Simulation summary

With PBEsol, we obtain for Cs2HAuBr6 (I4/mmm) a formation enthalpy of -1.04 eV atom⁻¹.

With HSE06, we obtain for Mg$_{3}$Pd$_{4}$Ga$_{2}$ (P$\bar{3}$m1) (remark: doubtful: it includes the strain energy of another functional's geometry) a formation enthalpy of -0.78 eV atom⁻¹.

Calculations on Rb$_{2}$PdSSe (C2/m) (50% unlike-species pairs, C2/m ordering) with PET-MAD-S 1.6 (machine-learned potential) yield a formation enthalpy of -1.07 eV atom⁻¹.

With r2SCAN, we obtain for KAuCdS$_{2}$ (P2/c) a formation enthalpy of -0.85 eV atom⁻¹.

With PET-OMat-S (machine-learned potential), we obtain for Al$_{5}$GaAs$_{5}$Se (P1) a formation enthalpy of -0.24 eV atom⁻¹.

Calculations on C$_{4}$H$_{6}$S (C2/c) with LDA yield a formation enthalpy of 0.00 eV atom⁻¹.

With LDA, we obtain for MnCo$_{2}$Pt$_{9}$ (P4/mmm) (remark: doubtful: it includes the strain energy of another functional's geometry) a formation enthalpy of -0.09 eV atom⁻¹.

Calculations on Co$_{5}$AlCu (I4mm) with SevenNet-0 (machine-learned potential) yield a formation enthalpy of -0.07 eV atom⁻¹.

Calculations on InGa$_{5}$AsSb$_{5}$ (P3m1) with AM05 yield a formation enthalpy of -0.15 eV atom⁻¹.

With WC, we obtain for Ti3Pt3GeSi2 (Imm2) (remark: doubtful: it includes the strain energy of another functional's geometry) a formation enthalpy of -0.94 eV atom⁻¹.

Calculations on Nb2O5 (Pnma) with PBEsol yield a formation enthalpy of -2.67 eV atom⁻¹. Experimentally, Nb2O5 (phase not stated) has a formation enthalpy of -462.96 kcal/mol, or -2.868 eV/atom (298 K).

With PBEsol, we obtain for CsCaP (P4/nmm) a formation enthalpy of -0.83 eV atom⁻¹.

Calculations on ZnPbH$_{6}$ (R$\bar{3}$m) with HSE06 (remark: doubtful: it includes the strain energy of another functional's geometry) yield a formation enthalpy of 0.69 eV atom⁻¹.

With HSE06, we obtain for Co2Ag2Sn3 (Amm2) (remark: doubtful: it includes the strain energy of another functional's geometry) a formation enthalpy of 0.22 eV atom⁻¹.

Calculations on C$_{24}$H$_{15}$F$_{6}$O$_{8}$AsS$_{8}$ (P$\bar{1}$) with r2SCAN+D3(BJ) yield a formation enthalpy of -0.47 eV atom⁻¹.

With vdW-DF-cx, we obtain for Li$_{2}$ZnSi (F$\bar{4}$3m) a formation enthalpy of -0.28 eV atom⁻¹.

With r2SCAN, we obtain for La$_{2}$PbTiO$_{6}$ (R3) a formation enthalpy of -3.11 eV atom⁻¹.

Calculations on Nb$_{2}$Ir$_{3}$ (I4/mmm) with rMS-RPBEl (remark: doubtful: it includes the strain energy of another functional's geometry) yield a formation enthalpy of -0.34 eV atom⁻¹.

Calculations on RbTaBr$_{6}$ (R$\bar{3}$m) with PET-MAD-S 1.6 (machine-learned potential) yield a formation enthalpy of -1.47 eV atom⁻¹.

With r2SCAN, we obtain for Hf$_{4}$N$_{2}$O$_{5}$ (I4cm) (remark: doubtful: two programs disagree under PBEsol) a formation enthalpy of -3.19 eV atom⁻¹.

Calculations on PtCo$_{4}$Ni (P3m1) with MACE-MPA-0 (machine-learned potential) yield a formation enthalpy of 0.04 eV atom⁻¹.

Calculations on Gd$_{3}$AsO$_{7}$ (C222$_{1}$) with MACE-MPA-0 (machine-learned potential) yield a formation enthalpy of -2.99 eV atom⁻¹.

With BLYP, we obtain for YInPt$_{2}$O$_{7}$ (Imma) (remark: doubtful: it includes the strain energy of another functional's geometry) a formation enthalpy of -1.71 eV atom⁻¹.

With PBEsol, we obtain for FeRh$_{4}$AgGa$_{2}$ (P4/mmm) a formation enthalpy of -0.31 eV atom⁻¹.

Calculations on Fe7Ni2 (P-3m1) with LDA (remark: doubtful: it includes the strain energy of another functional's geometry) yield a formation enthalpy of 0.09 eV atom⁻¹.

With PBEsol, we obtain for La5P4Sb (C2/m) a formation enthalpy of -1.48 eV atom⁻¹.

With HSE06, we obtain for Pd6Ga (R-3) a formation enthalpy of -0.32 eV atom⁻¹.

With r2SCAN, we obtain for KAcCl4 (Imma) a formation enthalpy of -2.64 eV atom⁻¹.

With r2SCAN+rVV10, we obtain for SbBN2 (P21/m) (remark: doubtful: it includes the strain energy of another functional's geometry) a formation enthalpy of 0.37 eV atom⁻¹.

Calculations on BaTaO3 (Pm-3m) with HSE06 yield a formation enthalpy of -2.92 eV atom⁻¹.

Calculations on VS2 (P63mc) with RPA@r2SCAN yield a formation enthalpy of -1.03 eV atom⁻¹.

Calculations on Ti$_{4}$AlC$_{2}$S (P$\bar{6}$m2) with OFR2 yield a formation enthalpy of -1.12 eV atom⁻¹.